First-principles data

r²SCAN predicts that ordered Cd0.5Zn0.5Te(11-20) surface (P3m1) (d_slab = 6.6 Å) has a mean distance to the nearest neighbour of 2.651 Å, a distance between the film's outermost nuclei of 4.974 Å and a shortest distance between two atoms of 2.577 Å.